Computed values

Within r²SCAN+rVV10, initially unpassivated copper (110) surface with chlorine adsorbed to an areal density of 16.7 atoms/nm² (0.72 nm² surface cell) (remark: a rebuilt layer, which a real surface needn't reach; from a provisional projection) is found to have a Cl-Cu ICOHP (avg.), added Cl attached to 4 Cu of -1.07 eV and a mean Cl-Cu bond order (ICOBI) for added Cl bonded to 4 Cu of 0.15.